cleavage of Hf-O in Hf(OH)<sub>3</sub>-OY(OH)<sub>2</sub>(H<sub>2</sub>O) (cluster model for doped/mixed HfO<sub>2</sub>) by H<sub>3</sub>PO<sub>4</sub>, in water, extra explicit waters: 3, etchant: 1 M, path: new group binds to the metal first by ωB97M-V/C-PCM//B3LYP-D4 (remark: this method missed its lab check; in ωB97M-V/SMD it lies below a neighboring minimum, so is no barrier from that side; includes the metal's uptake of water; the metal may hold too few waters; forms with a further bridge, which can be much lower, were left out) → relative Gibbs energy of TS2 (hydrogen transfer, 25 °C, separated reactants as zero) -191.0 kJ mol⁻¹